DFT results

crystal, symmetry, functional, V/N [A^3/atom]
ScRhGa3, "Pm-3m, No. 221", r2SCAN, 16
Ca4Pd2Ag5, "P2/m, No. 10", r2SCAN, 23
Nb3Te4Se2, "P3m1, No. 156", r²SCAN+rVV10, 27
Ba4PAt3, "Cmmm, No. 65", r²SCAN+rVV10, 43